{"formula": "Ga2AsS4", "sg": "P4/nnc", "xc": "HSE06", "ε_inf": 6.82, "refractive index n": 2.61, "birefringence": 0.229, "below-gap reflectance": 0.199, "clamped-ion polarisability [Å³ per formula unit]": 24.9}
{"formula": "MgZn2Se3", "sg": "Cc", "xc": "r2SCAN", "ε_inf": 5.56, "lattice contribution to the permittivity ε_latt": 2.91, "refractive index n": 2.36, "birefringence": 0.011, "below-gap reflectance": 0.164, "clamped-ion polarisability [Å³ per formula unit]": 20.6}